Simulation summary

the gas-phase ion-pair formation e⁻ + RhCp(CO)(PMe3) → RhCp(CO)⁻ + PMe3⁺ + e⁻; r2SCAN-D4//ωB97X-D3(BJ) (remark: not checked against measurements); thermochemical threshold energy at 0 K: 8.59 eV
TiN(100) (clean surface), reaction [C6H5S]* + Ru(tmm)(CO)3 → [C6H5S]Ru(tmm)(CO)2* + CO (Ru(tmm)(CO)3 = tricarbonyl(trimethylenemethane)ruthenium) at a full inhibitor layer of benzenethiol (bound by PhSH → C6H5S* + ½ H2; 2.8 per nm²), 1.78 nm² of surface per supercell; rev-vdW-DF2//r2SCAN+rVV10 (remark: not checked against measurements; a higher saddle may lie on the way; a spectator ligand has slipped on or left its metal; an unconfirmed saddle); transition-state energy (relative to the separated reactants): 1.10 eV
layered hexagonal (held flat) GaN with Er on 33.3% of the cation sites, stress-free, one quasi-random Ga32Er16N48 cell; r2SCAN+rVV10; effective coordination number of Ga: 3.7; mean bond length of Ga: 1.989 Å; effective coordination number of Er: 4.6; mean bond length of Er: 2.243 Å; effective coordination number of N: 3.6; mean bond length of N: 2.049 Å
amorphous Si3N4 with 4.3 NH2 and 4.3 NH per nm², surface N atom (bonded to 2 H and Si, and to C of the adsorbate; 1.1 Å below the adsorbate-free surface's top heavy atom) beside reacted benzaldehyde (inserted into a surface Si-N bond), coverage 0.86 per nm²; PBEsol ΔSCF on r2SCAN+rVV10 geometries (remark: its lab check passed, but had no case like this; one small patch, and a learned potential made the glass; the surface is metastable, as it has a lower form; other products may be lower); core-level N 1s binding energy (from the vacuum level of the adsorbate-free surface, calibrated to one measured line): 404.22 eV; core-level N 1s binding-energy shift (relative to the substrate's own line): 3.06 eV